Calculated properties

Si8BC8P (space group P3m1) was studied in hybrid DFT (HSE06), where its hole Fermi surface complexity factor (HSE06) equals 1.8, its smallest eigenvalue of the HSE06 hole effective mass tensor equals 0.49 m0, its smallest HSE06-calculated vertical energy distance from the hole band to the next band near the VB edge equals 0.03 eV, its assured p-type complexity factor at the HSE06 level equals 1.8 and its assured HSE06 hole DOS effective mass equals 1.07 m0.